1. Ge(100)-(2×1), with one H on each dimer atom, after adsorbing 1.6 HF per nm², reaction HF(g) → HF(surface, split or whole), 1.28 nm² cell: HSE06//r²SCAN+rVV10 (remark: r2SCAN+rVV10 missed its lab check on metals; a rebuilt layer, which a real surface needn't reach) average reaction energy from zero to this coverage -0.26 eV, mean energy change of the reaction on going from 0.8 nm⁻² to this coverage -0.40 eV
2. rearranged form of fluorinated hexagonal La2O3(0001), with F, after replacing 1.7 O per nm² by 2 F each, reaction O(surface) + 2 HF(g) → 2 F(surface) + H2O(g), 1.20 nm² cell: HSE06//r²SCAN+rVV10 (remark: not checked against measurements) average reaction energy from zero to this coverage -1.87 eV, mean energy change of the reaction on going from 0.8 nm⁻² to this coverage -2.20 eV
3. originally bare rutile-type SnO2(110) slab with 2.3 O nm⁻² removed and 2 F added in place of each, reaction O(surface) + 2 HF(g) → 2 F(surface) + H2O(g), lateral cell area of 1.29 nm²: RPA@PBEsol//r²SCAN+rVV10 (remark: not checked against measurements; sensitive to the slab's thickness) average reaction energy from zero to this coverage -1.82 eV
4. I/Nb(110) with 9.8 I atoms nm⁻² adsorbed on the originally clean surface, reaction HI(g) → I(surface) + 1/2 H2(g), lateral cell area of 0.92 nm²: r²SCAN+rVV10 (remark: this method missed its lab check; a rebuilt layer, which a real surface needn't reach) average reaction energy from zero to this coverage -2.15 eV
5. Br/Mo(100) with 2.5 Br atoms nm⁻² adsorbed on the originally clean surface, reaction Br(g) → Br(surface), lateral cell area of 0.79 nm²: rev-vdW-DF2//r²SCAN+rVV10 (remark: r2SCAN+rVV10 missed its lab check; r2SCAN+rVV10's magnetism here may be an artefact) average reaction energy from zero to this coverage -4.28 eV
6. initially clean GaAs(110) after adsorption of 13.3 F atoms per nm², reaction F(g) → F(surface), lateral cell area of 1.35 nm²: r²SCAN+rVV10 (remark: this method missed its lab check on metals; a rebuilt layer, which a real surface needn't reach) average reaction energy from zero to this coverage -4.41 eV
7. initially bare TiN(100), after adsorbing 2.8 I per nm², reaction HI(g) → I(surface) + 1/2 H2(g), 0.71 nm² cell: rev-vdW-DF2//r²SCAN+rVV10 (remark: not checked against measurements) average reaction energy from zero to this coverage -1.67 eV
8. initially bare bixbyite-type Y2O3(111) after O → 2 Br exchange at 6.2 O sites per nm², reaction O(surface) + Br2(g) → 2 Br(surface) + 1/2 O2(g), lateral cell area of 1.94 nm²: RPBE//r²SCAN+rVV10 (remark: not checked against measurements; a rebuilt layer, which a real surface needn't reach) average reaction energy from zero to this coverage 0.26 eV
9. initially bare α-quartz SiO2(0001), closed by siloxane bridges, after replacing 1.4 O per nm² by 2 Cl each, reaction O(surface) + Cl2(g) → 2 Cl(surface) + 1/2 O2(g), 1.44 nm² cell: HSE06//r²SCAN+rVV10 (remark: not checked against measurements; a rebuilt layer, which a real surface needn't reach) average reaction energy from zero to this coverage 0.77 eV
10. hydroxylated monoclinic ZrO2(001) surface bearing 7.5 bridging OH/nm², after 1.9 OH/nm² were substituted by F, reaction OH(surface) + 1/2 F2(g) → F(surface) + 1/2 O2(g) + 1/2 H2(g), lateral cell area of 1.07 nm²: rev-vdW-DF2//r²SCAN+rVV10 (remark: not checked against measurements) average reaction energy from zero to this coverage -0.74 eV
11. initially clean anatase TiO2(001) after substitution of 3.1 O atoms per nm², each by 2 F, reaction O(surface) + 2 HF(g) → 2 F(surface) + H2O(g), lateral cell area of 1.28 nm²: HSE06//r²SCAN+rVV10 (remark: not checked against measurements; the starting surface has a lower form) average reaction energy from zero to this coverage -2.38 eV, mean energy change of the reaction on going from 1.6 nm⁻² to this coverage -1.70 eV
12. initially clean ZrN(100) after adsorption of 7.2 F atoms per nm², reaction F(g) → F(surface), lateral cell area of 0.84 nm²: RPBE//r²SCAN+rVV10 (remark: not checked against measurements) average reaction energy from zero to this coverage -5.42 eV
13. S/Ru(10-10) with 2.2 S atoms nm⁻² adsorbed on the originally clean surface, reaction S(g) → S(surface), lateral cell area of 0.92 nm²: rev-vdW-DF2//r²SCAN+rVV10 (remark: r2SCAN+rVV10 missed its lab check; r2SCAN+rVV10's magnetism here may be an artefact) average reaction energy from zero to this coverage -6.06 eV
14. initially bare Au(100), after adsorbing 11.9 F per nm², reaction HF(g) → F(surface) + 1/2 H2(g), 1.34 nm² cell: rev-vdW-DF2//r²SCAN+rVV10 (remark: r2SCAN+rVV10 missed its lab check; a rebuilt layer, which a real surface needn't reach) average reaction energy from zero to this coverage 1.02 eV
15. MgO(111) fluorinated to 13.1 bridging F per nm², then loaded with 8.7 adsorbed HF per nm², reaction HF(g) → HF(surface, split or whole), lateral cell area of 0.92 nm²: r²SCAN+rVV10 (remark: not checked against measurements; a rebuilt layer, which a real surface needn't reach) average reaction energy from zero to this coverage -1.29 eV, mean energy change of the reaction on going from 6.6 nm⁻² to this coverage -1.38 eV
16. N/W(110) with 14.2 N atoms nm⁻² adsorbed on the originally clean surface, reaction N(g) → N(surface), lateral cell area of 0.85 nm²: r²SCAN+rVV10 (remark: this method missed its lab check; a rebuilt layer, which a real surface needn't reach) average reaction energy from zero to this coverage -6.30 eV